V_O defect in the interface region of a-HfO2 on a-SiO2, 0.6 Å into the amorphous HfO2 from interface 2, total charge +2, reaction: H in the O vacancy + H on a nearby anion → the vacancy + H2
functional: r2SCAN
remark: one path at one site in one model; may include a change elsewhere in the stack; an end point may not be fully relaxed; the reactants have a lower arrangement; not checked against measurements
forward activation energy: 1.21 eV

O-vacancy center near the interface of a nitrided SiO2 gate dielectric on polar-oriented 4H-SiC, 0.4 Å into the amorphous SiO2 from interface 1, the Si face, (0001), of 4H-SiC against nitrided SiO2, total charge 0, reaction: Si-Si + HCl → Si-Cl + H-Si
functional: r²SCAN+rVV10
remark: one path at one site in one model; may include a change elsewhere in the stack; not checked against measurements
forward activation energy: 0.72 eV
reverse barrier: 1.77 eV
reaction energy, ΔE: -1.05 eV

a regular Si-O bond near the interface of SiO2 on Si0.5Ge0.5(001) strained to Si, 0.8 Å into the amorphous SiO2 from interface 1, total charge 0, reaction: Si-O + HF → Si-F + H-O
functional: r2SCAN
remark: one path at one site in one model; an end point may not be fully relaxed; not checked against measurements
forward activation energy: 1.70 eV
reverse barrier: 0.39 eV
reaction energy, ΔE: 1.30 eV

Ge dangling bond backed by two Ge atoms and one Si atom near the interface of SiO2 on Si0.25Ge0.75(001) at its own lattice constant, 0.5 Å into the Si0.25Ge0.75 from interface 2, total charge 0, reaction: Ge-H + HF → Ge-F + H2
functional: RPBE
remark: one path at one site in one model; not checked against measurements
forward activation energy: 1.49 eV

an O vacancy near the interface of amorphous SiO2 on β-Ga2O3(-201), 5.1 Å into the amorphous SiO2 from interface 1, total charge +1, reaction: Si-H-Si → Si-Si + H on a nearby anion
functional: r2SCAN
remark: one path at one site in one model; not checked against measurements
forward activation energy: 2.44 eV

•N≡Al2Ga center near the Si3N4 interface with polar Al0.25Ga0.75N surfaces, 0.8 Å into the Al0.25Ga0.75N from interface 2, the N face, (000-1), of Al0.25Ga0.75N against Si3N4, total charge 0, reaction: N-H → bare N + H on a nearby anion
functional: RPBE
remark: one path at one site in one model; not checked against measurements
forward activation energy: 0.63 eV
reverse barrier: 0.55 eV
reaction energy, ΔE: 0.08 eV

a Si dangling bond (backed by two Si and one O) near the interface of HfO2 on Si(001), 0.4 Å into the Si from interface 1, the upper (001) face of Si against HfO2, total charge 0, reaction: Si-H + HF → Si-F + H2
functional: r2SCAN
remark: one path at one site in one model; not checked against measurements
forward activation energy: 0.65 eV
reverse barrier: 1.67 eV
reaction energy, ΔE: -1.03 eV

normal Si-O bond close to the Si(001)/SiO2 interface, 0.5 Å into the Si from interface 1, total charge 0, reaction: Si-O + H2 → Si-H + H-O
functional: r2SCAN
remark: one path at one site in one model; not checked against measurements
forward activation energy: 2.10 eV
reverse barrier: 1.09 eV
reaction energy, ΔE: 1.01 eV

SiO2 on Si0.75Ge0.25(001) strained to Si, Si dangling bond (backed by two Si and one Ge, a centre of the Pb family) near the interface, 0.9 Å into the Si0.75Ge0.25 from interface 1, total charge 0, reaction: Si-H + H2S → Si-SH + H2
functional: HSE06
remark: one path at one site in one model; the reactants have a lower arrangement; not checked against measurements
forward activation energy: 1.23 eV

an O vacancy near the interface of amorphous Al2O3 on β-Ga2O3(-201), 3.1 Å into the β-Ga2O3 from interface 2, total charge +1, reaction: H in the O vacancy → the vacancy + H on a nearby anion
functional: HSE06
remark: one path at one site in one model; not checked against measurements
forward activation energy: 2.28 eV
reverse barrier: 1.20 eV
reaction energy, ΔE: 1.08 eV

germanium dangling bond with two Ge neighbors and one O neighbor, near the interface between Ge(001) and GeO2, 0.9 Å into the Ge from interface 1, total charge 0, reaction: among the atoms of Ge-Cl + H2O, a step that breaks Ge-Cl and O-H and forms Ge-O, Ge-Cl, Ge-O and O-H
functional: HISS
remark: one path at one site in one model; a more direct path may be much lower; may include a change elsewhere in the stack; not checked against measurements
forward activation energy: 0.80 eV
reverse barrier: 0.78 eV

unsaturated bond on a Si atom bonded to three other Si atoms, close to the interface of HfSiO4 on Si(001), 0.5 Å into the Si from interface 2, the lower (001) face of Si against HfSiO4, total charge 0, reaction: Si-H + H2O → Si-OH + H2
functional: HSE06
remark: one path at one site in one model; an end point may not be fully relaxed; not checked against measurements
forward activation energy: 1.29 eV
reverse barrier: 1.70 eV
reaction energy, ΔE: -0.42 eV